Calculated properties

compound, space group, case, method, result
La2PTe, R-3m, "neutral P vacancy, 28-atom cell", HSE06, DOS within ~0.4 eV of EF 0.372 states/eV per atom
hexagonal WAl5, P6_322, -, LAK, DOS within ~0.4 eV of EF 0.180 states/eV per atom
ScNiZn4, Pmma, "Ta substituting for Sc, 1 in 4", PBEsol, DOS within ~0.4 eV of EF 0.464 states/eV per atom
monoclinic Pt3Si, -, "aluminum on the silicon site (AlSi), 1 in every 8 substituted", HSE06, DOS within ~0.4 eV of EF 0.253 states/eV per atom
orthorhombic ordered Mo0.75W0.25Au2, Imm2, -, r2SCAN, "DOS within ~0.4 eV of EF 0.759 states/eV per atom; energy of mixing ΔE_mix (reference states: MoAu2 and WAu2, both in space group Cmcm) -1.023 meV per atom"
FeNi5W2, I4/mmm, -, TM, DOS within ~0.4 eV of EF 1.146 states/eV per atom
orthorhombic Ir2Si, Pnma, "nickel on the silicon site (NiSi), 1 in every 8 substituted", r²SCAN+rVV10, DOS within ~0.4 eV of EF 0.551 states/eV per atom
hexagonal Hf6NiSi2, P-62m, -, HSE06, DOS within ~0.4 eV of EF 0.591 states/eV per atom
tetragonal WCo3Ni4, I4/mmm, "iron on the cobalt site (FeCo) (next to 4 Co and 8 Ni), 1 in every 12 substituted", r2SCAN, DOS within ~0.4 eV of EF 0.779 states/eV per atom; spin polarization P close to the Fermi level -41.31 %; net magnetic moment of the simulation cell (spin only) 27.38 μB; maximum local spin moment 3.185 μB
trigonal Zr6VSb2, P31m, "indium on the antimony site (In_Sb), 1 in every 6 substituted", r²SCAN+rVV10, DOS within ~0.4 eV of EF 0.827 states/eV per atom
W2TiMoSi4, Pmm2, "In substituting for Si (next to 4 Mo, 6 Si and 2 W), 1 in 16", HSE06, DOS within ~0.4 eV of EF 0.360 states/eV per atom
TiCu3Al2, P63/mmc, "neutral Al vacancy, 48-atom cell", HSE06, DOS within ~0.4 eV of EF 0.379 states/eV per atom